- ZrSiO4 with an amorphous structure, one triplet O2 molecule, at one cell's lowest site, centred 2.75 Å from the nearest atom of the undisturbed glass, closest contact O to O 2.85 Å: r2SCAN+rVV10 (remark: not checked against measurements; a learned potential made the glass; the search can miss sites where the gas takes an electron or reacts) solution energy (from the free gas, negative if bound) -0.30 eV, zero-point correction to the solution energy 0.03 eV
- NbN (P-6m2), Nb-site Ni, rich limits set by the pure elements or spontaneous vacancies, ignoring other compounds: r2SCAN meta-GGA (remark: not checked against measurements) solution energy (Nb-rich, Ni from bulk Ni) 3.68 eV, solution energy (N-rich, Ni from bulk Ni) 1.02 eV
- TaN (P-6m2), Ta-site Pt: optB86b-vdW on r2SCAN geometries (remark: not checked against measurements) solution energy (against bulk Pt and bulk Ta) 4.66 eV
- an extra Mg atom in amorphous Si4O5N2, charge 0, mean over cells' lowest sites: DD-PBE0 on r2SCAN geometries (remark: not checked against measurements; a learned potential made the glass; this method may prefer other sites) solution energy (against a free Mg atom) -1.85 eV
- RuO2 (P42/mnm), S bound to the Ru vacancy, S next to 3 O, including the vacancy's formation, S taken from H2S with release of H2, removed Ru referred to the pure element: PBEsol on rescaled r2SCAN geometries (remark: not checked against measurements; run without spin, though r2SCAN would give the crystal moments) solution energy (without zero-point energy) 2.49 eV, solution energy (with zero-point energy from r2SCAN) 2.45 eV
- Mo3Al (Pm-3n), Nb on Mo's site, rich limits set by the pure elements or spontaneous vacancies, ignoring other compounds: RPBE on r2SCAN geometries (remark: not checked against measurements) solution energy (Mo-rich, Nb from bulk Nb) -0.15 eV, solution energy (Al-rich, Nb from bulk Nb) -0.46 eV
- Hf (P63/mmc), C interstitial, most stable site, C next to 6 Hf, C taken from diamond: PBEsol on rescaled r2SCAN geometries (remark: the same calculation in r2SCAN missed its lab check on heats of solution) solution energy (without zero-point energy) -1.80 eV
- Mo3Si (Pm-3n), Cu on Si's site: PBEsol on r2SCAN geometries (remark: not checked against measurements) solution energy (against bulk Cu and bulk Si) 1.60 eV